Calculated properties

Formula & Space group & Case & Method & Remark & Formation energy [eV] \\
\hline
Ba2As & Fm-3m & neutral Ba vacancy, 24-atom cell, As-rich & rev-vdW-DF2 & doubtful: it includes the strain energy of another functional's geometry & -0.78 \\
Co5Se8 & I-4m2 & neutral H interstitial, 26-atom cell, Se-rich & r2SCAN & - & 0.10 \\
tetragonal intermetallic LaCu3Ga4 & P4/mmm & neutral Ga-on-Cu antisite (8-fold site), 32-atom supercell, elemental reference states & HSE06 & doubtful: it includes the strain energy of another functional's geometry & 0.52 \\
La6ZrO12 & R-3 & neutral O vacancy (next to 4 La), 38-atom cell, from the pure elements & LDA & doubtful: it includes the strain energy of another functional's geometry & 0.10 \\
trigonal SrRh2O6 (strontium rhodium oxide) & P-31m & neutral Sr self-interstitial, 27-atom supercell, elemental reference states & r2SCAN & - & -4.65 \\
tetragonal Sr2Ni4SnSb3 (strontium nickel tin antimonide) & P-4m2 & neutral Ni-site vacancy (site 2 of 3), 30-atom supercell, elemental reference states & r2SCAN & - & 0.17 \\
tetragonal intermetallic ZrRh2Cu & P4/mmm & neutral interstitial C atom, 32-atom supercell, elemental reference states & LDA & doubtful: it includes the strain energy of another functional's geometry & -0.98 \\
monoclinic intermetallic Y2Cu2Ga & C2/m & neutral Y-site vacancy, 35-atom supercell, elemental reference states & PET-OMat-S (machine-learned potential) & - & 2.05 \\